Compound  System  Theory  Remark  Result
CH3CH(CH3)OH adsorbed on the (111) surface of iridium precovered with 1.9 hfac per nm²  1.61 nm² cell, hfac: hexafluoroacetylacetonate  optB88-vdW//rev-vdW-DF2  the same calculation in rev-vdW-DF2 missed its lab check on clean surfaces; the clean surface's cell may differ in width  coverage-induced change in adsorption energy from the clean surface (positive if weaker) -0.24 eV
Zr-doped layered hexagonal Zn0.67Mg0.33O with charge-compensating cation vacancies (Zr on 4.17%, vacancies on 4.17% of cation sites), layers held flat  no applied stress, one SQS realization with cell contents Zn28Mg16Zr2O48  DFT-r2SCAN  not checked against measurements  E − Ewz 21.6 meV per formula unit